Simulation summary

Ge–Ge0.59375Si0.40625 heterointerface, strained to Si0.5Ge0.5 (110)
functional: HSE06 with spin–orbit coupling
conduction band step from Ge to Ge0.59375Si0.40625: -0.0550 eV
valence band step from Ge0.59375Si0.40625 to Ge: 0.432 eV
theoretical Eg(Ge): 0.548 eV
theoretical Eg(Si0.40625Ge0.59375): 0.925 eV

SrTi0.25Hf0.75O3–Ba0.5Sr0.5Zr0.75Sn0.25O3 heterointerface, strained to SrTi0.25Hf0.75O3 (001)
functional: a dielectric-dependent hybrid with spin–orbit coupling
remark: this method failed a lab check: barrier for electrons
conduction band step from SrTi0.25Hf0.75O3 to Ba0.5Sr0.5Zr0.75Sn0.25O3: 1.01 eV

AlAs–AlP0.25As0.75 heterointerface, strained to GaAs (001)
functional: HSE06 with spin–orbit coupling
conduction band step from AlAs to AlP0.25As0.75: -0.120 eV
valence band step from AlP0.25As0.75 to AlAs: 0.0892 eV
theoretical Eg(AlAs): 1.97 eV
theoretical Eg(AlAs0.75P0.25): 1.94 eV

In0.125Ga0.875As/Al0.0625Ga0.9375As on GaAs(001)
functional: HSE06 with spin–orbit coupling
conduction band step from In0.125Ga0.875As to Al0.0625Ga0.9375As: 0.185 eV
valence band step from Al0.0625Ga0.9375As to In0.125Ga0.875As: 0.0990 eV
theoretical Eg(In0.125Ga0.875As): 1.09 eV
theoretical Eg(Al0.0625Ga0.9375As): 1.37 eV

Ga0.75In0.25As–In0.4375Al0.0625Ga0.5As0.875Sb0.125 heterointerface, strained to In0.625Ga0.375As (001)
functional: HSE06 with spin–orbit coupling
conduction band step from Ga0.75In0.25As to In0.4375Al0.0625Ga0.5As0.875Sb0.125: 0.0267 eV
valence band step from In0.4375Al0.0625Ga0.5As0.875Sb0.125 to Ga0.75In0.25As: -0.00849 eV
theoretical Eg(In0.25Ga0.75As): 0.514 eV
theoretical Eg(In0.4375Al0.0625Ga0.5As0.875Sb0.125): 0.532 eV

β-Al0.25In0.25Ga1.5O3–β-Ga1.5Al0.5O3 heterointerface, strained to β-Ga2O3 (−201)
functional: a dielectric-dependent hybrid with spin–orbit coupling
conduction band step from β-Al0.25In0.25Ga1.5O3 to β-Ga1.5Al0.5O3: 0.257 eV
theoretical Eg(β-Al0.25In0.25Ga1.5O3): 5.05 eV
theoretical Eg(β-Ga1.5Al0.5O3): 5.41 eV

GaSb–AlSb heterointerface, strained to In0.75Ga0.25As (001)
functional: HSE06 with spin–orbit coupling
conduction band step from GaSb to AlSb: 0.0895 eV
valence band step from AlSb to GaSb: 0.458 eV
theoretical Eg(GaSb): 0.690 eV
theoretical Eg(AlSb): 1.24 eV
measured: the interface of GaSb with AlSb: conduction band offset = 0.487 eV (AlSb's edge is the higher, 300 K), valence band offset = 0.39 eV (in size, (100) face, AlSb on GaSb(100), photoemission)

PbTiO3–PbHfO3 heterointerface, strained to NdScO3 (001)
functional: a dielectric-dependent hybrid with spin–orbit coupling
remark: this method failed a lab check: barrier for electrons
conduction band step from PbTiO3 to PbHfO3: 0.508 eV